PET-OMat-S (machine-learned potential) run on Ti2V2Si3Ge (Fmm2) finished: cell volume per atom = 14.4 Å³/atom
rev-vdW-DF2 run on Ag (R-3m), (0001) surface, 7.3 Å film (remark: doubtful) finished: density of states within about 0.2 eV of the Fermi energy = 0.300 states/eV per atom
rev-vdW-DF2 run on trigonal MoCrS2Se2 (P3m1), neutral antisite Se on the S sublattice (next to 3 Cr), 24-atom host supercell, chemical potentials taken from the elemental phases finished: formation energy E_f = 0.40 eV
PBEsol run on NbWS4, vanadium-on-Nb substitution in a sheet, on 1 of 6 sublattice sites finished: cell parameter a = 3.219 Å, lattice parameter b = 5.591 Å, z_max − z_min of the atomic positions = 3.132 Å, average nearest-neighbor distance at the 6-coordinate dopant site = 2.351 Å, change in the in-plane area per atom = -0.923 %
LDA run on trigonal rubidium hexafluorostannate(IV) (Rb2SnF6) (P-3m1), (10-10) face, slab thickness = 21.4 Å finished: ionization potential = 7.52 eV
PW91 run on monoclinic Na2CeYSe4 (C2/m) (remark: doubtful: it includes the strain energy of another functional's geometry) finished: E_f = -1.69 eV per atom
Stillinger-Weber (force field) run on orthorhombic ordered HgS0.5Se0.5 (Pmn2_1) finished: B_0 = 59 GPa
RPBE run on monoclinic YLu3O3S3 (Pm) (remark: doubtful: it includes the strain energy of another functional's geometry) finished: E_f = -2.66 eV per atom
r2SCAN run on monoclinic ZrSn3Se7S (Cm) (remark: doubtful: it includes the strain energy of another functional's geometry) finished: alloy formation enthalpy from the P-3m1 parent compounds ZrSn3Se8 and ZrSn3S8 = -2.277 meV/atom
MS2 run on rhombohedral WSSe (R3m), freestanding sheet, layer number N = 1 (remark: doubtful) finished: ionization potential = 5.90 eV
r2SCAN run on L10 PdNi (P4/mmm), (110) face, slab thickness = 5.6 Å finished: net magnetization = 0.64 μ_B/atom
BLYP run on tetragonal Mg2SnSiN4 (I-4), C-on-N substitution, on 1 of 20 sublattice sites finished: total spin moment per cell = 1 μB, maximum local spin moment = 0.547 μB